Relaxed structures from a DFT study of the reaction SiH3CH3(g) → SiH3* + CH3* (dissociative adsorption; the two halves go to neighbouring atoms of two dimers in one row) at whichever two nearby dimer atoms give the lowest path (bare Ge and bare Ge) on clean Ge(001)-2×1

They can include metastable forms and reference structures, such as a clean host or a free molecule. Learned potentials proposed many of the starting structures, and made any amorphous part.

A slab (CGe112H38Si), relaxed in r2SCAN+rVV10 with the first 64 atoms held:
152
Lattice="16.001 0 0 0 16.001 0 0 0 27.5" pbc="T T F"
H 2 0.829 6
H 6 0.829 6
H 10.001 0.829 6
H 14.001 0.829 6
H 2 3.171 6
H 6 3.171 6
H 10.001 3.171 6
H 14.001 3.171 6
H 2 4.829 6
H 6 4.829 6
H 10.001 4.829 6
H 14.001 4.829 6
H 2 7.171 6
H 6 7.171 6
H 10.001 7.171 6
H 14.001 7.171 6
H 2 8.83 6
H 6 8.83 6
H 10.001 8.83 6
H 14.001 8.83 6
H 2 11.172 6
H 6 11.172 6
H 10.001 11.172 6
H 14.001 11.172 6
H 2 12.83 6
H 6 12.83 6
H 10.001 12.83 6
H 14.001 12.83 6
H 2 15.172 6
H 6 15.172 6
H 10.001 15.172 6
H 14.001 15.172 6
Ge 2 2 7
Ge 6 2 7
Ge 10.001 2 7
Ge 14.001 2 7
Ge 2 6 7
Ge 6 6 7
Ge 10.001 6 7
Ge 14.001 6 7
Ge 2 10.001 7
Ge 6 10.001 7
Ge 10.001 10.001 7
Ge 14.001 10.001 7
Ge 2 14.001 7
Ge 6 14.001 7
Ge 10.001 14.001 7
Ge 14.001 14.001 7
Ge 0 2 8.414
Ge 4 2 8.414
Ge 8.001 2 8.414
Ge 12.001 2 8.414
Ge 0 6 8.414
Ge 4 6 8.414
Ge 8.001 6 8.414
Ge 12.001 6 8.414
Ge 0 10.001 8.414
Ge 4 10.001 8.414
Ge 8.001 10.001 8.414
Ge 12.001 10.001 8.414
Ge 0 14.001 8.414
Ge 4 14.001 8.414
Ge 8.001 14.001 8.414
Ge 12.001 14.001 8.414
Ge 4.064 0 9.823
Ge 7.988 0 9.826
Ge 12.062 0 9.824
Ge 15.986 0 9.827
Ge 4.017 4 9.826
Ge 7.94 3.999 9.825
Ge 12.013 3.997 9.82
Ge 15.941 4 9.822
Ge 4.065 8 9.825
Ge 7.98 8.001 9.822
Ge 12.051 8 9.82
Ge 15.989 8.001 9.826
Ge 4.017 12 9.826
Ge 7.94 12.002 9.824
Ge 12.014 12.004 9.819
Ge 15.94 12.002 9.822
Ge 2.032 0.001 11.144
Ge 1.969 4.001 11.144
Ge 9.975 4.001 11.143
Ge 2.034 8.001 11.147
Ge 10.022 8 11.141
Ge 1.969 12 11.144
Ge 9.976 11.998 11.142
Ge 10.034 0 11.151
Ge 6.029 0 11.33
Ge 14.026 0 11.333
Ge 5.973 4.007 11.334
Ge 13.971 3.994 11.321
Ge 6.028 8 11.336
Ge 14.019 8.001 11.318
Ge 5.973 11.994 11.333
Ge 13.97 12.008 11.321
Ge 1.998 2.001 12.534
Ge 9.993 2.002 12.538
Ge 1.999 6 12.536
Ge 9.96 5.996 12.512
Ge 1.999 10.002 12.538
Ge 9.96 10.005 12.512
Ge 1.997 14.001 12.531
Ge 9.993 13.997 12.535
Ge 5.994 2.002 12.788
Ge 13.996 2.002 12.794
Ge 6.014 6 12.804
Ge 14.007 5.998 12.773
Ge 6.014 10.001 12.802
Ge 14.006 10.004 12.772
Ge 5.995 13.999 12.789
Ge 13.996 13.999 12.795
Ge 3.91 1.873 14.129
Ge 11.908 1.859 14.136
Ge 0.084 2.128 14.128
Ge 8.076 2.129 14.132
Ge 0.082 5.867 14.13
Ge 8.117 5.918 14.117
Ge 11.895 6.034 14.069
Ge 3.917 6.132 14.129
Ge 3.918 9.871 14.129
Ge 11.895 9.969 14.069
Ge 0.081 10.13 14.13
Ge 8.116 10.082 14.116
Ge 0.085 13.869 14.128
Ge 8.078 13.871 14.13
Ge 3.908 14.13 14.128
Ge 11.907 14.143 14.135
Ge 0.985 -0.001 14.914
Ge 8.977 0 14.92
Ge 3.013 4.005 14.916
Ge 10.95 3.956 14.929
Ge 0.98 7.999 14.911
Ge 3.013 11.998 14.915
Ge 10.949 12.047 14.929
Ge 8.667 8 15.311
Ge 11.166 8.002 15.359
Ge 3.374 0.001 15.742
Ge 11.37 0.001 15.75
Ge 0.619 3.997 15.744
Ge 8.572 4.021 15.727
Ge 3.367 8.002 15.74
Ge 0.62 12.001 15.744
Ge 8.571 11.979 15.728
H 12.992 8.008 17.144
C 11.903 8.002 17.183
H 6.432 8.024 17.593
Si 7.918 8.003 17.568
H 11.564 7.111 17.711
H 11.555 8.889 17.713
H 8.397 6.786 18.273
H 8.431 9.202 18.281

A slab (CGe112H38Si), relaxed in r2SCAN+rVV10 with the first 64 atoms held:
152
Lattice="16.001 0 0 0 16.001 0 0 0 27.5" pbc="T T F"
H 2 0.829 6
H 6 0.829 6
H 10.001 0.829 6
H 14.001 0.829 6
H 2 3.171 6
H 6 3.171 6
H 10.001 3.171 6
H 14.001 3.171 6
H 2 4.829 6
H 6 4.829 6
H 10.001 4.829 6
H 14.001 4.829 6
H 2 7.171 6
H 6 7.171 6
H 10.001 7.171 6
H 14.001 7.171 6
H 2 8.83 6
H 6 8.83 6
H 10.001 8.83 6
H 14.001 8.83 6
H 2 11.172 6
H 6 11.172 6
H 10.001 11.172 6
H 14.001 11.172 6
H 2 12.83 6
H 6 12.83 6
H 10.001 12.83 6
H 14.001 12.83 6
H 2 15.172 6
H 6 15.172 6
H 10.001 15.172 6
H 14.001 15.172 6
Ge 2 2 7
Ge 6 2 7
Ge 10.001 2 7
Ge 14.001 2 7
Ge 2 6 7
Ge 6 6 7
Ge 10.001 6 7
Ge 14.001 6 7
Ge 2 10.001 7
Ge 6 10.001 7
Ge 10.001 10.001 7
Ge 14.001 10.001 7
Ge 2 14.001 7
Ge 6 14.001 7
Ge 10.001 14.001 7
Ge 14.001 14.001 7
Ge 0 2 8.414
Ge 4 2 8.414
Ge 8.001 2 8.414
Ge 12.001 2 8.414
Ge 0 6 8.414
Ge 4 6 8.414
Ge 8.001 6 8.414
Ge 12.001 6 8.414
Ge 0 10.001 8.414
Ge 4 10.001 8.414
Ge 8.001 10.001 8.414
Ge 12.001 10.001 8.414
Ge 0 14.001 8.414
Ge 4 14.001 8.414
Ge 8.001 14.001 8.414
Ge 12.001 14.001 8.414
Ge 4.064 0 9.823
Ge 7.989 0 9.827
Ge 12.062 -0.001 9.825
Ge 15.985 0 9.827
Ge 4.017 4 9.826
Ge 7.941 3.999 9.825
Ge 12.013 3.997 9.82
Ge 15.941 3.999 9.822
Ge 4.065 8 9.825
Ge 7.98 8.001 9.822
Ge 12.051 8 9.82
Ge 15.989 8.001 9.826
Ge 4.017 12 9.826
Ge 7.941 12.002 9.824
Ge 12.014 12.004 9.819
Ge 15.941 12.002 9.822
Ge 2.032 0.001 11.143
Ge 1.969 4.001 11.144
Ge 9.975 4.002 11.144
Ge 2.034 8.001 11.147
Ge 10.022 8.002 11.141
Ge 1.969 12 11.144
Ge 9.976 12 11.141
Ge 10.034 0 11.152
Ge 6.029 0 11.331
Ge 14.026 0 11.333
Ge 5.973 4.007 11.334
Ge 13.971 3.994 11.321
Ge 6.028 8 11.336
Ge 14.02 8 11.318
Ge 5.973 11.994 11.333
Ge 13.97 12.008 11.321
Ge 1.998 2.001 12.534
Ge 9.993 2.004 12.538
Ge 2 6 12.536
Ge 9.961 5.998 12.512
Ge 2 10.002 12.539
Ge 9.961 10.007 12.511
Ge 1.996 14.002 12.531
Ge 9.991 13.998 12.537
Ge 5.995 2.002 12.788
Ge 13.996 2.002 12.794
Ge 6.014 6 12.804
Ge 14.007 5.998 12.773
Ge 6.015 10.001 12.801
Ge 14.006 10.003 12.772
Ge 5.994 13.999 12.789
Ge 13.996 13.999 12.796
Ge 3.91 1.871 14.129
Ge 11.908 1.858 14.137
Ge 0.084 2.128 14.128
Ge 8.077 2.128 14.132
Ge 0.083 5.867 14.129
Ge 8.116 5.917 14.117
Ge 11.895 6.033 14.069
Ge 3.917 6.128 14.128
Ge 3.92 9.87 14.13
Ge 11.895 9.968 14.068
Ge 0.081 10.13 14.13
Ge 8.118 10.082 14.115
Ge 0.085 13.869 14.128
Ge 8.076 13.868 14.133
Ge 3.907 14.129 14.126
Ge 11.905 14.142 14.135
Ge 0.984 -0.001 14.914
Ge 3.013 4.002 14.916
Ge 10.951 3.955 14.928
Ge 0.981 7.998 14.911
Ge 3.012 11.997 14.914
Ge 10.949 12.045 14.931
Ge 8.976 15.998 14.919
Ge 8.666 8.001 15.311
Ge 11.166 8.001 15.358
Ge 3.374 -0.001 15.741
Ge 11.368 -0.001 15.749
Ge 0.62 3.997 15.742
Ge 8.573 4.022 15.726
Ge 3.37 8 15.739
Ge 0.619 12 15.744
Ge 8.57 11.977 15.731
H 12.998 8.006 17.135
C 11.909 8.004 17.179
Si 7.907 8.037 17.565
H 6.432 8.229 17.586
H 11.569 7.115 17.711
H 11.566 8.893 17.709
H 8.238 6.758 18.246
H 8.55 9.152 18.309

A slab (CGe112H38Si), relaxed in r2SCAN+rVV10 with the first 64 atoms held:
152
Lattice="16.001 0 0 0 16.001 0 0 0 27.5" pbc="T T F"
H 2 0.829 6
H 6 0.829 6
H 10.001 0.829 6
H 14.001 0.829 6
H 2 3.171 6
H 6 3.171 6
H 10.001 3.171 6
H 14.001 3.171 6
H 2 4.829 6
H 6 4.829 6
H 10.001 4.829 6
H 14.001 4.829 6
H 2 7.171 6
H 6 7.171 6
H 10.001 7.171 6
H 14.001 7.171 6
H 2 8.83 6
H 6 8.83 6
H 10.001 8.83 6
H 14.001 8.83 6
H 2 11.172 6
H 6 11.172 6
H 10.001 11.172 6
H 14.001 11.172 6
H 2 12.83 6
H 6 12.83 6
H 10.001 12.83 6
H 14.001 12.83 6
H 2 15.172 6
H 6 15.172 6
H 10.001 15.172 6
H 14.001 15.172 6
Ge 2 2 7
Ge 6 2 7
Ge 10.001 2 7
Ge 14.001 2 7
Ge 2 6 7
Ge 6 6 7
Ge 10.001 6 7
Ge 14.001 6 7
Ge 2 10.001 7
Ge 6 10.001 7
Ge 10.001 10.001 7
Ge 14.001 10.001 7
Ge 2 14.001 7
Ge 6 14.001 7
Ge 10.001 14.001 7
Ge 14.001 14.001 7
Ge 0 2 8.414
Ge 4 2 8.414
Ge 8.001 2 8.414
Ge 12.001 2 8.414
Ge 0 6 8.414
Ge 4 6 8.414
Ge 8.001 6 8.414
Ge 12.001 6 8.414
Ge 0 10.001 8.414
Ge 4 10.001 8.414
Ge 8.001 10.001 8.414
Ge 12.001 10.001 8.414
Ge 0 14.001 8.414
Ge 4 14.001 8.414
Ge 8.001 14.001 8.414
Ge 12.001 14.001 8.414
Ge 4.065 0 9.824
Ge 7.99 0 9.827
Ge 12.061 0 9.825
Ge 15.987 0 9.827
Ge 4.019 4.001 9.826
Ge 7.941 3.999 9.824
Ge 12.014 3.997 9.821
Ge 15.942 4 9.822
Ge 4.066 8 9.826
Ge 7.98 8 9.821
Ge 12.05 8 9.821
Ge 15.99 8.001 9.825
Ge 4.019 12 9.826
Ge 7.941 12.003 9.823
Ge 12.015 12.004 9.82
Ge 15.942 12.002 9.822
Ge 2.033 0.001 11.144
Ge 1.971 4.002 11.144
Ge 9.975 3.999 11.142
Ge 2.034 8.002 11.147
Ge 10.02 8 11.14
Ge 1.971 12 11.144
Ge 9.976 11.998 11.14
Ge 10.034 -0.001 11.154
Ge 6.032 0 11.331
Ge 14.027 0.001 11.333
Ge 5.975 4.007 11.334
Ge 13.972 3.995 11.323
Ge 6.029 8.001 11.337
Ge 14.022 8.001 11.316
Ge 5.976 11.995 11.334
Ge 13.972 12.008 11.322
Ge 1.999 2.002 12.533
Ge 9.997 2.003 12.54
Ge 2 6 12.536
Ge 9.958 5.994 12.508
Ge 2.001 10.002 12.537
Ge 9.957 10.006 12.508
Ge 2 14 12.532
Ge 9.997 13.993 12.536
Ge 5.999 2.003 12.789
Ge 13.999 2.002 12.794
Ge 6.021 6 12.805
Ge 14.013 6.001 12.774
Ge 6.022 10.002 12.803
Ge 14.013 10.002 12.772
Ge 6.001 14 12.791
Ge 13.999 14 12.795
Ge 3.912 1.875 14.127
Ge 11.911 1.867 14.137
Ge 0.087 2.127 14.128
Ge 8.081 2.133 14.136
Ge 0.087 5.867 14.134
Ge 8.124 5.924 14.122
Ge 11.895 6.039 14.056
Ge 3.92 6.131 14.125
Ge 3.922 9.875 14.124
Ge 11.896 9.966 14.055
Ge 0.086 10.129 14.133
Ge 8.123 10.08 14.122
Ge 0.088 13.869 14.129
Ge 8.086 13.87 14.133
Ge 3.913 14.129 14.127
Ge 11.91 14.139 14.135
Ge 8.985 0.003 14.918
Ge 3.013 4.006 14.917
Ge 10.957 3.964 14.936
Ge 0.985 7.998 14.918
Ge 3.014 12 14.917
Ge 10.959 12.041 14.936
Ge 0.989 15.998 14.914
Ge 8.672 8.003 15.328
Ge 11.185 8.003 15.356
Ge 3.377 0.002 15.738
Ge 11.376 0.002 15.747
Ge 0.621 3.995 15.746
Ge 8.577 4.025 15.727
Ge 3.375 8.003 15.733
Ge 0.621 12.001 15.746
Ge 8.577 11.98 15.727
H 6.92 8.006 17.16
C 8.011 8.002 17.181
Si 12.243 8.006 17.495
H 13.189 6.863 17.586
H 8.356 7.11 17.702
H 8.362 8.892 17.704
H 12.996 9.273 17.682
H 11.237 7.881 18.581
